amorphous-phase Ta3N5, reaction Ta-N + HF → Ta-F + H-N of one molecule with one Ta-N bond, at one 1.91 Å bond picked for a low product, with the attacked Ta bonded to 4 N, and the leaving N to 3 Ta at angles of 109° and 133° to the bond, in the product | r²SCAN+rVV10 (remark: a learned potential made the glass; other bonds change too; the molecule splits at another bond first; the attacked bond doesn't fully break) | net Bader charge of the tantalum atom under attack: 2.54 e | QTAIM charge of the leaving N atom: -1.53 e | Bader charge on the F atom of the molecule: -0.78 e | Bader effective charge of the H atom that undergoes transfer: 0.48 e
amorphous-phase Ta2O5, reaction Ta-O + NH3 → Ta-NH2 + H-O of one molecule with one Ta-O bond, at one 1.92 Å bond picked for a low product, with the attacked Ta bonded to 5 O, and the leaving O to 2 Ta at an angle of 153° to the bond, before the molecule comes | r²SCAN+rVV10 (remark: a learned potential made the glass) | net Bader charge of the tantalum atom under attack: 2.95 e | QTAIM charge of the leaving O atom: -1.17 e